r2SCAN predicts that a Zn atom (bonded to 5 O; 3.36 Å from the defect) at interstitial H (charge -1; as H on metal; nearest metals Zn at 1.7 Å, In at 1.9 Å, Zn at 2.6 Å, Zn at 3.4 Å and Ga at 3.4 Å) in amorphous form of InGaZnO<sub>4</sub> (remark: such values missed their lab check; a learned potential made the glass; usually not the lowest form at this charge) has a quadrupole coupling C_Q of ⁶⁷Zn of 5.1 MHz and a field-gradient asymmetry η of 0.89.